Relaxed structures from a DFT study of these cases:
- N on O's site with added H near the interface of amorphous SiO2 on amorphous InGaZnO4 (model 2)
- N on O's site near the interface of amorphous SiO2 on amorphous InGaZnO4 (model 2)

They can include metastable forms and reference structures, such as a clean host or a free molecule. Learned potentials proposed many of the starting structures, and made any amorphous part.

A periodic cell (Ga20HIn20NO149Si35Zn20, charge +1, net moment 1 μB), relaxed in r2SCAN:
246
Lattice="11 0 0 0 11 0 0 0 26.7144" pbc="T T T"
O 1.343 6.984 0.008
In 0.031 9.004 0.005
O 6.937 1.35 0.108
In 8.348 5.713 0.07
Zn 8.949 1.011 0.23
O 3.48 9.074 0.162
Zn 10.593 3.361 0.521
O 7.221 3.88 0.503
Zn 5.764 0.073 0.799
O 6.751 6.911 0.761
O 9.799 10.47 1.034
O 6.82 9.469 1.061
Ga 2.457 10.538 1.1
O 9.86 7.659 1.181
Zn 2.739 7.603 1.315
Zn 2.219 2.62 1.641
Zn 0.057 6.167 1.639
O 9.444 2.302 1.712
O 4.015 6.252 1.735
O 4.173 0.053 1.758
O 1.407 9.149 1.805
O 0.832 4.146 1.879
O 1.585 0.881 2.12
O 9.078 5.293 2.055
In 8.767 9.061 2.289
Zn 10.542 0.749 2.445
In 7.926 3.464 2.586
In 5.792 6.672 2.624
O 1.435 6.756 2.918
H 6.577 9.923 2.879
O 3.298 3.325 3.007
In 2.912 5.322 3.301
Ga 4.339 10.269 3.436
N 6.558 2.091 3.467
O 7.519 7.706 3.454
Ga 1.483 8.496 3.648
O 8.807 10.746 3.564
O 6.836 5.132 3.674
O 3.422 8.726 3.688
O 6.19 10.195 3.726
In 0.148 3.656 3.806
Ga 8.655 6.016 3.8
Zn 4.717 2.444 3.938
O 0.11 1.657 4.185
Zn 1.858 0.863 4.319
O 9.235 4.12 4.402
O 4.492 6.312 4.439
O 3.807 0.635 4.506
Ga 7.371 0.722 4.53
O 9.98 6.931 4.625
O 0.841 9.995 4.591
Zn 10.063 0.036 5.136
O 1.553 4.684 5.092
Zn 6.969 8.561 5.212
Ga 5.777 5.141 5.327
O 4.536 3.69 5.505
O 1.766 7.775 5.532
Ga 3.697 7.755 5.47
O 8.703 1.366 5.679
O 5.067 9.017 5.907
Ga 2.764 3.636 6.137
O 8.325 9.588 6.122
O 6.238 0.917 6.218
O 2.315 1.831 6.237
In 0.202 6.358 6.191
O 6.639 6.725 6.169
In 9.088 3.279 6.428
O 7.051 4.202 6.402
In 4.349 0.048 6.511
Ga 1.083 9.481 6.459
O 0.001 10.983 6.912
O 3.945 6.718 7.032
O 9.543 5.293 7.187
O 2.716 9.86 7.216
Zn 7.946 0.402 7.343
Zn 6.22 2.662 7.305
Ga 7.738 5.782 7.349
Ga 0.89 1.494 7.425
O 10.924 3.047 7.445
Zn 5.545 7.745 7.514
O 10.883 8.335 7.472
Ga 9.059 8.832 7.608
O 2.845 4.128 7.889
O 8.076 2.279 8.141
O 1.069 6.093 8.208
Ga 2.97 5.969 8.371
O 8.196 7.401 8.367
O 4.425 0.632 8.555
Zn 0.049 4.488 8.761
O 8.395 10.123 8.807
Zn 3.355 2.513 8.857
O 5.416 3.054 9
O 5.42 8.791 9.032
O 1.692 1.425 9.081
O 7.191 5.232 9.079
In 3.521 9.734 9.167
Ga 0.668 7.828 9.253
O 2.58 7.761 9.546
Ga 8.609 2.699 9.839
O 4.184 5.773 9.797
Ga 8.718 6.168 9.828
Ga 5.651 4.638 9.928
O 0.516 9.59 10.041
Zn 9.833 10.57 10.069
O 9.98 1.508 10.154
O 9.488 4.383 10.184
O 10.326 7.079 10.241
In 7.019 8.934 10.322
In 5.265 1.337 10.437
Ga 0.712 1.988 10.513
O 3.692 2.661 10.831
O 1.043 3.824 10.792
O 3.501 10.618 11.049
O 7.354 2.146 11.105
Ga 3.712 7.091 11.128
O 7.884 7.116 11.186
O 6.093 10.626 11.311
O 8.721 9.733 11.543
Ga 2.736 3.929 11.649
In 1.58 10.127 11.749
O 5.903 4.738 11.755
O 5.323 7.878 11.843
Zn 10.579 4.668 11.933
O 0.927 1.116 12.099
O 2.991 5.696 12.224
In 9.662 7.945 12.263
O 2.728 8.28 12.273
In 7.617 0.39 12.467
Zn 6.935 3.392 12.672
O 10.797 6.305 12.848
In 6.695 6.41 12.778
In 4.407 9.653 12.755
Zn 1.479 7.06 13.171
O 0.319 9.066 13.297
O 2.587 3.428 13.415
O 6.184 1.846 13.485
O 8.091 4.74 13.525
O 10.35 3.47 13.61
O 9.002 0.738 13.846
O 8.171 7.578 13.836
O 2.455 10.496 13.798
In 0.957 2.106 13.899
O 5.633 10.482 14.177
In 3.471 5.081 14.259
O 5.28 6.234 14.402
Si 1.149 9.861 14.485
Si 9.182 4.106 14.578
Si 5.624 0.997 14.759
O 0.182 0.08 14.994
O 2.179 6.512 15.07
Si 9.538 10.993 15.143
O 4.164 1.532 15.23
O 8.98 9.503 15.326
O 8.308 3.037 15.432
Si 8.173 8.117 15.361
O 4.032 8.249 15.611
O 1.655 2.484 15.737
O 9.859 5.032 15.747
Si 5.305 7.25 15.704
O 6.605 8.164 15.795
O 1.441 8.922 15.758
O 6.611 1.155 16.047
Si 2.528 7.772 16.05
Si 3.181 2.418 16.138
O 3.897 3.99 16.147
O 9.204 0.795 16.496
Si 7.998 1.865 16.495
O 8.865 7.247 16.514
O 5.102 6.232 16.949
Si 9.407 5.846 17.079
Si 4.665 4.753 17.421
O 2.557 7.509 17.628
O 3.192 1.96 17.674
O 5.934 3.9 17.853
O 8.256 5.072 17.914
O 7.986 2.426 18.007
O 10.573 6.184 18.151
O 0.767 0.784 18.393
Si 7.413 3.838 18.516
O 3.649 4.834 18.647
Si 2.033 1.777 18.78
Si 2.584 7.92 19.193
O 9.877 9.777 19.238
O 1.403 3.189 19.251
O 2.993 9.46 19.449
Si 10.863 0.058 19.541
Si 10.862 6.556 19.708
O 1.139 7.537 19.783
O 2.897 1.088 19.971
O 3.659 7.047 20.01
O 7.371 3.867 20.127
Si 3.802 5.454 20.145
O 9.922 1.145 20.317
O 9.694 7.432 20.436
O 0.123 5.153 20.499
Si 2.558 10.608 20.516
Si 1.259 4 20.643
Si 9.293 8.996 20.583
O 0.96 10.52 20.622
O 5.255 5.235 20.744
O 7.7 9.044 20.948
O 2.653 4.745 21.024
Si 6.49 4.429 21.365
O 7.745 0.545 21.843
Si 9.37 0.606 21.751
O 0.975 2.886 21.783
O 9.809 9.998 21.815
O 3.194 10.475 21.97
O 5.862 3.212 22.229
Si 7.239 10.016 22.194
O 7.345 5.438 22.264
O 5.652 9.83 22.309
O 9.996 1.54 22.909
Si 4.403 10.565 23.007
Si 0.427 2.265 23.154
O 4.904 1.046 23.406
O 9.634 5.048 23.426
O 8.75 7.437 23.373
Si 8.245 5.898 23.516
Si 5.313 2.587 23.589
O 7.849 9.787 23.696
O 1.345 1.19 23.979
O 3.943 3.296 24.166
O 0.433 3.455 24.242
O 0.986 5.974 24.348
Si 8.85 8.704 24.375
O 3.868 9.854 24.353
Si 10.786 4.893 24.514
O 6.461 2.804 24.731
O 10.32 9.157 24.803
O 7.527 5.661 24.918
O 3.249 7.297 24.915
Si 3.997 8.654 25.409
Si 2.111 6.282 25.469
Si 1.153 1.205 25.597
O 5.59 8.408 25.56
Si 3.459 3.42 25.696
O 8.159 8.298 25.82
O 2.804 4.869 25.953
O 10.711 1.715 26.132
O 10.234 4.902 26.07
O 2.322 2.303 26.22
O 1.501 10.752 26.214
Si 6.356 2.834 26.348
Si 6.771 8.288 26.623
O 4.74 3.038 26.659

A periodic cell (Ga20HIn20NO149Si35Zn20, charge +1, net moment 1 μB), relaxed in r2SCAN:
246
Lattice="11 0 0 0 11 0 0 0 26.7144" pbc="T T T"
In 8.393 5.79 0.037
In 10.998 9.037 0.062
Zn 9.025 1.155 0.226
O 6.964 1.441 0.195
O 3.554 9.081 0.16
Zn 10.695 3.526 0.545
O 7.274 3.942 0.473
O 6.696 6.883 0.724
Zn 5.842 0.096 0.871
O 6.795 9.454 0.895
O 9.736 10.547 0.994
Ga 2.545 10.538 1.113
Zn 2.667 7.582 1.226
O 9.739 7.816 1.294
Zn 2.219 2.587 1.618
O 3.947 6.247 1.69
O 4.237 0.076 1.82
O 9.575 2.423 1.783
O 1.453 9.187 1.816
O 0.955 4.142 1.964
O 9.047 5.339 2.077
O 1.613 0.861 2.158
Zn 10.702 6.542 2.329
In 8.491 9.227 2.256
Zn 10.567 0.713 2.439
In 7.903 3.472 2.516
In 5.71 6.673 2.579
O 3.375 3.308 2.916
O 1.472 6.845 2.932
In 2.798 5.256 3.163
N 6.596 2.068 3.41
O 7.452 7.655 3.443
Ga 4.57 10.235 3.48
O 8.954 10.805 3.55
O 6.742 5.094 3.644
Ga 1.629 8.586 3.639
Zn 4.716 2.275 3.658
In 10.993 3.593 3.713
O 3.546 8.724 3.7
Ga 8.481 6 3.83
O 6.373 10.201 3.775
Zn 1.906 0.83 4.26
O 0.148 1.645 4.25
Ga 7.404 0.663 4.425
O 9.112 4.073 4.403
O 4.408 6.213 4.426
O 10.053 6.744 4.42
O 3.849 0.605 4.492
O 0.924 10.009 4.623
O 1.468 4.642 5.039
Zn 6.893 8.676 5.113
Zn 10.107 0.085 5.151
Ga 5.753 5.18 5.312
O 4.425 3.633 5.428
Ga 3.713 7.699 5.462
O 1.79 7.762 5.544
O 8.636 1.326 5.683
H 4.879 2.971 5.976
O 5.035 9.006 5.953
Ga 2.534 3.591 6.145
In 0.206 6.328 6.128
O 6.67 6.722 6.113
O 8.297 9.558 6.12
O 6.152 1.036 6.323
O 2.336 1.764 6.276
In 9.074 3.246 6.404
O 6.916 4.171 6.446
In 4.312 0.061 6.531
Ga 1.091 9.455 6.466
O 10.968 10.938 6.94
O 4.006 6.665 7.03
O 9.506 5.275 7.11
Zn 7.893 0.341 7.294
Ga 7.7 5.756 7.341
O 2.692 9.87 7.26
Ga 0.87 1.441 7.438
O 10.978 3.053 7.365
O 10.864 8.285 7.436
Zn 6.344 2.603 7.538
Zn 5.585 7.757 7.492
Ga 9.042 8.805 7.594
O 2.904 4.093 7.85
O 8.178 2.269 8.165
O 1.076 6.046 8.161
Ga 2.987 5.944 8.355
O 8.181 7.37 8.355
O 4.404 0.612 8.61
Zn 0.035 4.463 8.74
O 8.384 10.102 8.796
Zn 3.356 2.474 8.857
O 1.674 1.415 9.085
O 5.422 3.015 9.129
O 7.185 5.206 9.086
O 5.419 8.744 9.053
Ga 0.667 7.795 9.226
In 3.527 9.699 9.182
O 2.577 7.715 9.524
O 4.162 5.724 9.816
Ga 8.71 6.158 9.822
Ga 8.643 2.677 9.887
Ga 5.657 4.635 9.973
O 0.53 9.561 10.022
Zn 9.846 10.548 10.035
O 10.008 1.481 10.177
O 9.501 4.376 10.166
O 10.324 7.058 10.219
In 7.022 8.928 10.327
In 5.184 1.282 10.532
Ga 0.738 1.973 10.541
O 1.035 3.817 10.798
O 3.601 2.599 10.851
O 7.386 2.136 11.14
Ga 3.703 7.063 11.132
O 3.512 10.584 11.076
O 7.88 7.101 11.185
O 6.104 10.598 11.345
O 8.739 9.721 11.526
Ga 2.723 3.924 11.664
O 5.892 4.721 11.795
In 1.573 10.101 11.75
Zn 10.58 4.66 11.931
O 5.307 7.848 11.863
O 0.94 1.091 12.121
O 2.985 5.682 12.243
In 9.661 7.935 12.259
O 2.707 8.255 12.258
In 7.646 0.383 12.459
Zn 6.941 3.37 12.701
O 10.789 6.297 12.842
In 6.696 6.4 12.794
In 4.393 9.607 12.797
Zn 1.475 7.035 13.181
O 0.311 9.054 13.299
O 2.581 3.417 13.429
O 6.161 1.813 13.473
O 8.097 4.736 13.524
O 10.352 3.463 13.608
O 9.02 0.734 13.845
O 8.167 7.582 13.833
O 2.46 10.456 13.806
In 0.953 2.095 13.913
O 5.612 10.454 14.208
In 3.476 5.061 14.275
O 5.283 6.213 14.416
Si 1.145 9.839 14.491
Si 9.186 4.1 14.579
Si 5.612 0.975 14.764
O 0.187 0.063 15.003
O 2.176 6.493 15.074
Si 9.542 10.988 15.148
O 4.156 1.519 15.239
O 8.968 9.504 15.327
O 8.301 3.028 15.419
Si 8.172 8.113 15.363
O 4.028 8.23 15.607
Si 5.304 7.232 15.715
O 1.647 2.471 15.751
O 9.863 5.018 15.75
O 6.606 8.144 15.804
O 1.431 8.896 15.762
O 6.611 1.149 16.041
Si 2.525 7.753 16.056
Si 3.174 2.401 16.153
O 3.89 3.973 16.159
O 9.206 0.797 16.494
Si 7.995 1.862 16.491
O 8.883 7.244 16.502
O 5.096 6.218 16.96
Si 9.403 5.838 17.079
Si 4.654 4.74 17.435
O 2.559 7.497 17.633
O 3.182 1.939 17.687
O 5.918 3.883 17.868
O 8.229 5.075 17.888
O 7.986 2.429 17.999
O 10.558 6.163 18.163
O 0.75 0.778 18.412
Si 7.406 3.837 18.513
O 3.626 4.832 18.649
Si 2.022 1.765 18.795
Si 2.574 7.914 19.198
O 1.401 3.184 19.255
O 9.856 9.775 19.262
O 2.987 9.453 19.447
Si 10.851 0.049 19.564
Si 10.852 6.548 19.718
O 1.123 7.537 19.774
O 2.884 1.076 19.987
O 3.64 7.04 20.021
O 7.385 3.873 20.122
Si 3.794 5.449 20.148
O 9.924 1.135 20.357
O 9.682 7.423 20.441
O 0.13 5.149 20.509
Si 2.55 10.592 20.526
Si 9.285 8.987 20.609
O 0.952 10.495 20.63
Si 1.261 3.991 20.652
O 5.261 5.235 20.709
O 2.659 4.729 21.035
O 7.693 9.046 20.976
Si 6.505 4.461 21.351
Si 9.39 0.591 21.797
O 0.982 2.865 21.78
O 9.814 9.978 21.845
O 7.768 0.54 21.907
O 3.179 10.446 21.98
O 5.895 3.266 22.249
O 7.355 5.504 22.213
Si 7.237 10.014 22.228
O 5.647 9.878 22.327
O 10.034 1.52 22.95
Si 4.391 10.615 23.008
Si 0.457 2.269 23.173
O 4.842 1.124 23.34
O 9.628 4.994 23.369
O 8.84 7.412 23.362
Si 8.268 5.89 23.483
Si 5.308 2.636 23.591
O 7.831 9.729 23.725
O 1.387 1.22 24.015
O 3.968 3.39 24.176
O 0.476 3.487 24.227
O 0.948 6.024 24.269
Si 8.874 8.671 24.379
O 3.898 9.953 24.393
Si 10.784 4.91 24.467
O 6.458 2.769 24.743
O 3.21 7.382 24.811
O 10.302 9.195 24.85
O 7.546 5.63 24.878
Si 2.056 6.394 25.387
O 5.583 8.327 25.439
Si 4.004 8.685 25.373
Si 1.208 1.268 25.635
Si 3.473 3.547 25.702
O 8.168 8.154 25.787
O 2.76 4.981 25.912
O 10.229 4.939 26.017
O 10.786 1.826 26.181
O 2.376 2.383 26.233
O 1.546 10.82 26.266
Si 6.367 2.895 26.355
Si 6.738 8.228 26.53
O 1.303 7.165 26.596
O 4.766 3.192 26.665

A periodic cell (Ga20HIn20NO149Si35Zn20, charge +1, net moment 1 μB), relaxed in r2SCAN:
246
Lattice="11 0 0 0 11 0 0 0 26.7144" pbc="T T T"
O 3.8 9.094 0.045
In 10.918 8.959 0.134
Zn 9.658 1.139 0.162
O 7.38 3.604 0.432
O 5.912 1.438 0.539
Zn 5.22 10.447 0.544
Zn 10.787 3.687 0.657
O 6.692 6.723 0.665
O 6.75 9.34 0.744
O 9.749 10.528 1.009
Zn 2.716 7.716 1.194
Ga 2.336 10.764 1.314
H 5.729 1.592 1.485
O 9.711 7.891 1.461
O 9.641 2.412 1.709
Zn 2.329 2.698 1.711
O 3.929 6.346 1.67
O 1.46 9.24 1.795
O 4.06 0.029 1.921
O 9.023 5.279 2.004
O 1.006 4.206 2.087
O 1.466 1.076 2.274
In 8.36 9.291 2.267
Zn 10.658 6.558 2.412
In 7.974 3.374 2.572
In 5.715 6.64 2.563
Zn 10.448 0.803 2.673
O 3.555 3.426 2.914
O 1.463 6.906 2.895
In 2.821 5.338 3.188
N 6.552 2.065 3.446
O 7.428 7.633 3.417
O 8.891 10.855 3.546
O 6.735 5.058 3.621
Ga 4.532 10.266 3.558
Ga 1.596 8.606 3.663
O 6.352 10.181 3.746
Ga 8.45 5.955 3.794
O 3.491 8.763 3.754
In 0.105 3.647 3.888
Zn 4.727 2.423 4.036
Zn 1.845 0.889 4.439
O 0.077 1.692 4.423
O 9.13 4.027 4.364
O 4.426 6.269 4.405
O 10.046 6.644 4.401
Ga 7.31 0.668 4.524
O 3.813 0.641 4.561
O 0.868 10.031 4.627
O 1.554 4.692 5.108
Zn 6.887 8.644 5.12
Ga 5.714 5.138 5.312
Zn 9.972 10.938 5.257
Ga 3.696 7.72 5.465
O 1.753 7.777 5.546
O 4.528 3.655 5.6
O 8.619 1.304 5.73
O 5.04 9.011 5.952
O 8.405 9.497 6.01
O 6.627 6.722 6.111
Ga 2.744 3.654 6.183
In 0.203 6.341 6.164
O 6.18 0.935 6.284
O 2.316 1.839 6.306
In 9.043 3.242 6.419
O 7.024 4.205 6.374
Ga 1.081 9.465 6.487
In 4.311 0.05 6.561
O 3.953 6.671 7.022
O 10.986 10.946 6.975
O 9.52 5.304 7.076
Zn 6.145 2.703 7.284
Ga 7.718 5.779 7.305
O 2.697 9.849 7.262
Zn 7.853 0.441 7.394
Ga 0.849 1.487 7.441
O 10.852 8.298 7.444
O 10.874 3.036 7.465
Zn 5.554 7.729 7.494
Ga 9.027 8.817 7.572
O 2.786 4.125 7.944
O 8.028 2.312 8.153
O 1.048 6.085 8.202
O 8.172 7.388 8.343
Ga 2.96 5.978 8.385
O 4.398 0.612 8.608
Zn 0.101 4.452 8.785
O 8.353 10.115 8.756
Zn 3.323 2.487 8.878
O 5.378 3.056 9.006
O 7.187 5.216 9.047
O 5.403 8.745 9.036
O 1.655 1.413 9.097
Ga 0.643 7.803 9.235
In 3.517 9.703 9.195
O 2.559 7.728 9.545
Ga 8.598 2.701 9.836
O 4.191 5.774 9.801
Ga 8.7 6.153 9.804
Ga 5.652 4.638 9.918
O 0.49 9.562 10.028
Zn 9.809 10.547 10.018
O 9.948 1.484 10.159
O 9.482 4.376 10.174
O 10.302 7.062 10.229
In 6.988 8.912 10.328
In 5.269 1.339 10.444
Ga 0.68 1.954 10.533
O 1.021 3.796 10.794
O 3.668 2.615 10.853
O 7.346 2.135 11.104
Ga 3.705 7.065 11.139
O 3.474 10.574 11.076
O 7.864 7.092 11.17
O 6.079 10.614 11.307
O 8.707 9.711 11.505
Ga 2.715 3.893 11.653
O 5.911 4.718 11.746
In 1.551 10.09 11.745
Zn 10.552 4.641 11.933
O 5.309 7.862 11.86
O 0.902 1.08 12.114
O 2.987 5.656 12.225
In 9.651 7.924 12.239
O 2.703 8.238 12.276
In 7.62 0.369 12.447
Zn 6.935 3.373 12.675
O 10.775 6.279 12.838
In 6.691 6.388 12.773
In 4.381 9.628 12.776
Zn 1.466 7.005 13.158
O 0.296 9.045 13.288
O 2.565 3.395 13.42
O 6.198 1.82 13.485
O 8.092 4.715 13.534
O 10.346 3.435 13.611
O 8.998 0.689 13.842
O 8.165 7.561 13.819
O 2.447 10.454 13.804
In 0.95 2.068 13.917
O 5.638 10.453 14.174
In 3.473 5.035 14.256
O 5.28 6.189 14.395
Si 1.137 9.819 14.482
Si 9.186 4.077 14.582
Si 5.634 0.966 14.753
O 0.18 0.041 15.001
O 2.169 6.458 15.054
Si 9.535 10.951 15.141
O 4.169 1.499 15.209
Si 8.163 8.083 15.35
O 8.984 9.46 15.337
O 8.317 3.009 15.442
O 4.019 8.206 15.582
O 9.878 5.001 15.744
Si 5.299 7.215 15.688
O 1.424 8.864 15.746
O 1.667 2.441 15.753
O 6.592 8.139 15.774
O 6.613 1.128 16.049
Si 2.519 7.719 16.027
Si 3.198 2.372 16.138
O 3.913 3.946 16.145
O 9.205 0.757 16.492
Si 8.003 1.829 16.496
O 8.833 7.195 16.501
O 5.103 6.203 16.939
Si 9.428 5.82 17.074
Si 4.696 4.714 17.407
O 2.564 7.439 17.601
O 3.237 1.888 17.668
O 5.984 3.882 17.816
O 8.317 5.025 17.941
O 8.005 2.378 18.014
O 10.6 6.206 18.123
O 0.793 0.761 18.406
Si 7.446 3.799 18.513
O 3.699 4.77 18.649
Si 2.082 1.728 18.78
O 1.474 3.163 19.211
Si 2.639 7.859 19.161
O 9.889 9.783 19.271
O 3.043 9.405 19.385
Si 10.909 0.032 19.564
Si 10.899 6.529 19.69
O 1.214 7.458 19.79
O 2.93 1.021 19.978
O 3.752 7.009 19.954
O 7.378 3.819 20.122
Si 3.835 5.416 20.135
O 10.037 1.116 20.42
O 0.115 5.096 20.444
O 9.758 7.421 20.438
Si 2.604 10.521 20.484
Si 1.285 3.979 20.594
Si 9.365 8.981 20.624
O 1.011 10.416 20.591
O 5.24 5.122 20.801
O 2.639 4.776 20.998
O 7.779 9.066 20.992
Si 6.566 4.442 21.374
O 1.054 2.837 21.713
Si 9.554 0.561 21.873
O 9.92 9.933 21.885
O 3.22 10.305 21.942
O 7.936 0.548 22.026
O 7.426 5.576 22.108
O 5.744 10.023 22.232
Si 7.338 10.032 22.245
O 6.13 3.295 22.423
Si 4.442 10.663 22.907
O 10.245 1.466 23.025
O 4.668 1.239 23.116
Si 0.626 2.317 23.162
O 9.613 4.881 23.354
Si 8.292 5.836 23.44
O 8.944 7.331 23.393
Si 5.289 2.629 23.601
O 7.838 9.621 23.744
O 1.647 1.361 24.012
O 4.027 3.537 24.13
O 0.654 3.615 24.123
O 0.804 6.2 24.217
Si 10.8 4.936 24.423
Si 8.921 8.599 24.397
O 4.153 10.019 24.359
O 3.125 7.548 24.619
O 7.497 5.503 24.788
O 6.272 2.41 24.901
O 10.303 9.216 24.899
Si 4.127 8.663 25.229
Si 1.974 6.596 25.256
O 5.652 8.097 25.286
Si 1.506 1.45 25.628
Si 3.51 3.842 25.629
O 2.674 5.195 25.758
O 8.24 7.992 25.784
O 10.252 4.933 25.979
O 0.084 2.064 26.121
O 1.794 0.022 26.296
O 2.599 2.581 26.258
Si 6.131 2.894 26.433
Si 6.769 8.047 26.445
O 1.339 7.342 26.537
O 4.809 3.818 26.606
In 8.308 5.536 26.683

A periodic cell (Ga20HIn20NO149Si35Zn20, charge +1, net moment 1 μB), relaxed in r2SCAN:
246
Lattice="11 0 0 0 11 0 0 0 26.7144" pbc="T T T"
In 8.422 5.824 0.058
In -0.001 9.036 0.06
Zn 9.065 1.182 0.247
O 6.998 1.473 0.215
O 3.541 9.017 0.159
O 7.292 3.969 0.486
Zn 10.751 3.555 0.574
O 6.683 6.891 0.729
Zn 5.877 0.126 0.882
O 6.808 9.47 0.866
O 9.753 10.557 0.997
Ga 2.568 10.498 1.107
Zn 2.653 7.523 1.218
O 9.713 7.816 1.27
Zn 2.289 2.525 1.541
O 3.925 6.158 1.705
O 4.255 0.041 1.782
O 9.63 2.453 1.805
O 1.437 9.179 1.804
O 1.095 4.059 2.002
O 9.076 5.342 2.089
O 1.677 0.846 2.177
In 8.474 9.231 2.253
Zn 10.608 0.697 2.445
Zn 10.659 6.613 2.394
In 7.919 3.474 2.516
In 5.702 6.652 2.58
O 1.459 6.857 2.916
O 3.485 3.197 3.014
In 2.788 5.285 3.238
O 7.454 7.644 3.436
N 6.675 2.06 3.453
Ga 4.587 10.265 3.461
O 6.733 5.083 3.644
Ga 1.637 8.595 3.632
O 9.001 10.775 3.553
H 2.87 2.844 3.674
In 10.995 3.579 3.716
O 3.541 8.762 3.694
O 6.394 10.191 3.732
Ga 8.464 5.983 3.851
O 0.178 1.627 4.232
Zn 4.965 2.301 4.244
Zn 1.91 0.769 4.319
Ga 7.463 0.616 4.426
O 9.13 4.079 4.403
O 4.412 6.265 4.406
O 10.041 6.755 4.426
O 3.87 0.614 4.514
O 0.931 10.005 4.629
O 1.559 4.588 4.992
Zn 6.886 8.659 5.109
Zn 10.121 0.087 5.173
Ga 5.707 5.15 5.331
O 4.484 3.681 5.537
Ga 3.71 7.722 5.466
O 1.782 7.759 5.531
O 8.667 1.328 5.686
O 5.041 9.007 5.947
In 0.186 6.359 6.149
O 6.637 6.725 6.108
O 8.286 9.575 6.095
Ga 2.713 3.631 6.18
O 6.164 0.999 6.255
O 2.341 1.805 6.262
In 9.044 3.258 6.424
O 6.998 4.205 6.402
In 4.335 0.036 6.549
Ga 1.095 9.462 6.48
O 0.006 10.962 6.939
O 3.98 6.663 7.022
O 9.516 5.309 7.094
Zn 7.863 0.395 7.313
Zn 6.192 2.677 7.347
Ga 7.709 5.782 7.318
O 2.709 9.845 7.257
Ga 0.882 1.489 7.423
O 10.915 3.049 7.409
O 10.846 8.312 7.427
Zn 5.571 7.741 7.495
Ga 9.019 8.835 7.579
O 2.793 4.126 7.924
O 8.062 2.285 8.141
O 1.05 6.09 8.166
O 8.174 7.393 8.342
Ga 2.962 5.984 8.374
O 4.41 0.612 8.603
Zn 0.075 4.466 8.752
O 8.363 10.124 8.785
Zn 3.342 2.498 8.877
O 5.385 3.057 9.034
O 5.408 8.748 9.042
O 1.671 1.427 9.083
O 7.179 5.227 9.06
Ga 0.644 7.815 9.228
In 3.523 9.708 9.195
O 2.556 7.73 9.532
Ga 8.601 2.694 9.836
O 4.168 5.764 9.809
Ga 8.699 6.164 9.809
Ga 5.645 4.647 9.932
O 0.5 9.575 10.02
Zn 9.817 10.564 10.033
O 9.969 1.499 10.149
O 9.484 4.381 10.154
O 10.306 7.069 10.22
In 7.007 8.935 10.32
In 5.248 1.33 10.467
Ga 0.698 1.976 10.522
O 1.028 3.816 10.787
O 3.653 2.622 10.856
O 7.349 2.142 11.107
Ga 3.697 7.071 11.143
O 3.482 10.589 11.073
O 7.865 7.109 11.173
O 6.083 10.614 11.322
O 8.717 9.729 11.523
Ga 2.718 3.915 11.658
In 1.553 10.105 11.745
O 5.896 4.731 11.756
Zn 10.56 4.661 11.918
O 5.299 7.866 11.865
O 0.908 1.097 12.103
O 2.978 5.677 12.237
In 9.646 7.937 12.248
O 2.696 8.257 12.266
In 7.617 0.384 12.46
Zn 6.925 3.382 12.677
O 10.776 6.296 12.833
In 6.682 6.404 12.778
In 4.38 9.633 12.781
Zn 1.46 7.036 13.177
O 0.297 9.055 13.296
O 2.562 3.415 13.423
O 6.167 1.832 13.477
O 8.084 4.739 13.512
O 10.339 3.466 13.599
O 9.005 0.744 13.832
O 8.156 7.58 13.824
O 2.44 10.471 13.8
In 0.935 2.092 13.901
O 5.618 10.47 14.189
In 3.455 5.06 14.271
O 5.269 6.206 14.406
Si 1.131 9.842 14.486
Si 9.174 4.106 14.567
Si 5.61 0.988 14.759
O 0.168 0.064 14.995
O 2.162 6.494 15.076
Si 9.523 10.995 15.136
O 4.149 1.519 15.229
O 8.939 9.516 15.312
O 8.292 3.038 15.415
Si 8.161 8.115 15.352
O 4.019 8.228 15.6
O 1.635 2.461 15.741
O 9.852 5.028 15.736
Si 5.291 7.225 15.704
O 6.596 8.132 15.799
O 1.424 8.901 15.756
O 6.601 1.159 16.044
Si 3.161 2.395 16.144
Si 2.516 7.757 16.052
O 3.874 3.968 16.156
O 9.194 0.803 16.485
Si 7.987 1.872 16.487
O 8.889 7.26 16.493
O 5.077 6.213 16.951
Si 9.397 5.848 17.065
Si 4.642 4.734 17.429
O 2.552 7.506 17.631
O 3.173 1.927 17.677
O 5.912 3.884 17.862
O 8.215 5.091 17.87
O 7.987 2.442 17.995
O 10.551 6.161 18.154
O 0.746 0.765 18.415
Si 7.402 3.851 18.502
O 3.624 4.82 18.651
Si 2.018 1.754 18.79
Si 2.571 7.906 19.201
O 1.396 3.173 19.25
O 9.859 9.764 19.266
O 2.985 9.443 19.465
Si 10.85 0.039 19.57
Si 10.847 6.538 19.711
O 1.121 7.522 19.776
O 2.884 1.069 19.982
O 3.641 7.029 20.017
O 7.389 3.897 20.112
Si 3.788 5.437 20.151
O 9.919 1.122 20.363
O 9.678 7.411 20.439
O 0.116 5.135 20.498
Si 2.55 10.59 20.535
Si 1.251 3.981 20.645
Si 9.282 8.975 20.61
O 0.952 10.495 20.641
O 5.246 5.215 20.734
O 2.644 4.724 21.032
O 7.69 9.036 20.976
Si 6.509 4.455 21.354
Si 9.389 0.576 21.804
O 0.973 2.855 21.775
O 9.812 9.962 21.849
O 7.767 0.528 21.916
O 3.181 10.462 21.991
O 5.932 3.235 22.243
O 7.345 5.497 22.233
Si 7.234 10 22.23
O 5.643 9.869 22.332
O 10.038 1.501 22.958
Si 4.394 10.611 23.021
Si 0.459 2.258 23.17
O 4.862 1.114 23.367
O 9.619 4.965 23.381
O 8.853 7.393 23.367
Si 8.269 5.875 23.498
Si 5.341 2.626 23.593
O 7.827 9.708 23.724
O 1.397 1.212 24.01
O 4.004 3.4 24.16
O 0.482 3.473 24.227
O 0.941 6.011 24.247
Si 8.877 8.657 24.377
O 3.895 9.947 24.403
Si 10.784 4.894 24.469
O 6.48 2.774 24.754
O 3.208 7.37 24.777
O 7.561 5.624 24.902
O 10.301 9.191 24.85
Si 2.051 6.391 25.358
O 5.582 8.313 25.427
Si 4.002 8.664 25.365
Si 1.236 1.262 25.63
Si 3.503 3.562 25.68
O 8.166 8.137 25.782
O 2.761 4.979 25.886
O 10.25 4.932 26.028
O 10.836 1.84 26.209
O 2.426 2.374 26.213
O 1.573 10.819 26.264
Si 6.393 2.919 26.365
Si 6.734 8.228 26.522
O 1.3 7.157 26.57
O 4.784 3.224 26.668
